First-principles data

With r2SCAN+U, we obtain for In2UBr6 (space group P21/c) an average Bader volume per In atom of 32.3 Å^3, an average Bader volume per U atom of 20.1 Å^3 and an average Bader volume per Br atom of 40.6 Å^3.
Calculations on C12H8Cl4N2 (space group C2/c) with r2SCAN+rVV10 shifted to the HSE06 gap yield a n (E ∥ b, λ = 589 nm) of 1.69, a n (λ = 589 nm, E nearly ⊥ ab) of 2.00 and a refractive index n at 7° from [100] (λ = 589 nm) of 2.26.
Calculations on GaY3C (space group #74) with r²SCAN yield an average volume per atom of 23 Å^3/atom.
With r2SCAN+rVV10, we obtain for BaSr2Ge3S9 (space group P-1) a C45 of 1.6 GPa, a C46 of -0.1 GPa and a C56 of 1.7 GPa.
Calculations on WRb2Br2F4 (space group #139) with r2SCAN+U+rVV10 yield a hole effective mass m_h* in the (001) plane of 18 m_0 and a m_h* along c of 6.5 m_0.
Calculations on NpRb5O6 (space group #12) with r2SCAN shifted to the HSE06 gap + SOC yield a direct absorption edge (α = 1 μm⁻¹) of 3.41 eV, a calculated energy difference ΔE (absorption onset minus band gap) of 0.43 eV, a direct absorption edge (α = 10 μm⁻¹) of 4.58 eV, a direct contribution to the absorption coefficient at 589 nm of 0.00 per μm and an ideal solar cell efficiency η (thickness L = 0.5 μm, direct absorption) of 2.2 %.
With r2SCAN+rVV10, we obtain for Np2YRb3S6 (space group #12) a Np atomic magnetic moment μ(Np) of 3.64 μB.
With r²SCAN, we obtain for Hf4InC2Bi (space group #187) a barycentre of the filled part of the C 2p band referenced to the Fermi energy of -3.93 eV, a n(Bi 6s) per atom summed over filled states of 1.7, a barycentre of the filled part of the Bi 6s band referenced to the Fermi energy of -11.93 eV, a n(Bi 6p) per atom summed over filled states of 3.4 and a barycentre of the filled part of the Bi 6p band referenced to the Fermi energy of -3.94 eV.
With r2SCAN+U, we obtain for Mn2CuF9 (space group #164) a Cu atomic magnetic moment μ(Cu) of -0.93 μB and a Mn atomic magnetic moment μ(Mn) of 3.08 μB.
Calculations on Cs3NaCr2O8 (space group P-3m1) with r2SCAN shifted to the HSE06 gap yield a static refractive index n(0) of 1.84, a high-frequency dielectric constant ε_∞ of 3.40, a refractive index at 589 nm of 1.90, a Δn (long-wavelength limit) of 0.021, a birefringence (λ = 589 nm) of 0.023 and a V-number of 22.
With r²SCAN, we obtain for Zn15Mg2Ca2 (space group #166) an Im ε_inter at ħω = 3 eV of 12 and an Im ε_inter at ħω = 5 eV of 3.3.
With r2SCAN+rVV10 shifted to the HSE06 gap, we obtain for C14H14Zr (space group Cc) a refractive index at 589 nm at 44° to the c axis of 1.88, a n (E ∥ b, λ = 589 nm) of 1.96 and a refractive index n at 42° from [100] (λ = 589 nm) of 1.99.
With r²SCAN, we obtain for Hf3Zr3AlSb2 (space group P-62m) a G of 58.2 GPa, an elastic modulus of 150 GPa, a Poisson's ratio of 0.29, a mass density of 9.12 g cm⁻³, a bulk modulus B of 116 GPa and a universal anisotropic index of 0.18.
With r2SCAN + SOC, we obtain for Co2VGa (space group Fm-3m) a local orbital moment on Co for spin quantisation along the a axis of 0.023 μB and a local orbital moment on V for spin quantisation along the a axis of -0.011 μB.
With r2SCAN+rVV10, we obtain for C10H10MnN4O10 (space group #14) a ΔH_f of -0.8 eV/atom.
Calculations on AgCs2P (space group #63) with r2SCAN+rVV10 shifted to the HSE06 gap yield a static refractive index n(0) of 2.56, a high-frequency dielectric constant ε_∞ of 6.56, a refractive index at 589 nm of 3.14, a Δn (long-wavelength limit) of 0.305, a birefringence (λ = 589 nm) of 0.839 and a direct absorption edge (α = 1 μm⁻¹) of 1.83 eV.
Calculations on beta-zirconium nitride bromide with r2SCAN+rVV10 yield an energy offset between the first and second valence bands of 0.77 eV.
Calculations on SnFe4Sc (space group #216) with r²SCAN yield an average Bader volume per Sc atom of 10.8 Å^3, an average Bader volume per Fe atom of 14.2 Å^3 and an average Bader volume per Sn atom of 21.8 Å^3.
With HSE, we obtain for BaCsSbF6 (space group #143) a calculated direct band gap of 6.57 eV, a calculated band gap with SOC of 6.23 eV and a calculated direct band gap with SOC of 6.48 eV.
Calculations on Ta2CaK2O7 (space group #139) with r2SCAN shifted to the HSE06 gap yield an index of refraction at 589 nm for light polarized perpendicular to the c-axis of 1.95 and a n (E ∥ c, λ = 589 nm) of 2.01.
Calculations on LiPSeS2 (space group #12) with r²SCAN yield an average Bader volume per Li atom of 4.1 Å^3, an average Bader volume per P atom of 11.9 Å^3, an average Bader volume per Se atom of 30.2 Å^3 and an average Bader volume per S atom of 31.9 Å^3.
With r²SCAN, we obtain for AuRh2Y3 (space group #123) an Y 4d partial density of states at the Fermi level per eV per Y atom of 0.51, a Rh 4d partial density of states at the Fermi level per eV per Rh atom of 0.44 and an Au 5d partial density of states at the Fermi level per eV per Au atom of 0.10.
Calculations on PtRuSc2 (space group #225) with r²SCAN yield a minimum scandium–platinum bond distance d_min of 2.79 Å and a minimum scandium–ruthenium bond distance d_min of 2.79 Å.
With r2SCAN + SOC, we obtain for BaGeSi3O9 (space group #188) a spin splitting of the valence band of 0.00 meV and a conduction band spin-splitting energy of 0.00 meV.
With r2SCAN shifted to the HSE06 gap + SOC, we obtain for AgRbTeCl6 (space group #149) an index of refraction at 589 nm for light polarized perpendicular to the c-axis of 2.03 and a n (E ∥ c, λ = 589 nm) of 1.96.
With r2SCAN+rVV10, we obtain for NbRb2Br2Cl4 (space group #139) a J_s of 0.044 T.
With r²SCAN, we obtain for GaAuNi3La (space group #10) a L* of 82, an a* value of -1, a colour coordinate b* of 6 and a CIELAB chroma C* of 6.
With r²SCAN, we obtain for Sb2O5 (space group C2/c) a n(Sb 5s) per atom summed over filled states of 0.7, a DOS-weighted average of E − E_VBM over occupied Sb 5s states of -8.43 eV, a n(Sb 5p) per atom summed over filled states of 1.1, a DOS-weighted average of E − E_VBM over occupied Sb 5p states of -4.90 eV, a n(O 2p) per atom summed over filled states of 5.0 and a DOS-weighted average of E − E_VBM over occupied O 2p states of -2.47 eV.
With r2SCAN+rVV10, we obtain for BiTl3I4Br2 (space group #5) a ΔH_f of -0.7 eV/atom.
Calculations on V3Nb2Ge (space group #194) with r²SCAN yield a reflectivity (450 nm) of 57 %, a reflectivity (550 nm) of 57 %, a reflectivity (633 nm) of 62 % and a reflectivity (650 nm) of 62 %.
Calculations on La7Y5Nb4O28 (space group Pm) with r²SCAN yield a ΔH_f of -3.6 eV/atom.
With r²SCAN, we obtain for Ru2LaSbN (space group #63) a density of states at the Fermi energy including spin-orbit interaction of 0.34 per eV per atom.